Computed values

crystal; space group; system; method; electron effective mass [m0]
HgHfCl₄; C2/c; -; r²SCAN; 4.11
thallium(I) oxide (Tl₂O); P-3m1; -; r²SCAN; 0.20
Bi₃InS₆; R3m; -; r2SCAN+rVV10; 0.26
LiCaAs; Pnma; -; r2SCAN, without spin-orbit coupling; 0.63
FeOCl-type zirconium nitride chloride; -; -; r²SCAN; 0.58
WMoS4; P-6m2; carriers: electrons; HSE06 with spin-orbit coupling where it matters; 0.49
CaB₃C₄N; Pmm2; carriers: electrons; HSE06 with spin-orbit coupling where it matters; 0.43
AuAlO2; R-3m; -; r²SCAN; 0.59
NiCr₂S₄; C2/m; -; r²SCAN; 1.63
HgMoO4; C2/c; -; r²SCAN; 0.86
Ag2PtBr6; P-31m; -; r2SCAN+rVV10; 0.90
Ca2CrSbO6; P21/c; -; r2SCAN+U; 1.17
LiGaAs₂O₇; C2; -; r²SCAN; 0.39
Ca₃GeSe₄; Pmn2₁; -; r2SCAN+rVV10; 0.39
perovskite cadmium metastannate; -; -; r²SCAN; 0.20
AcGaO₃; Pm-3m; -; r²SCAN; 0.29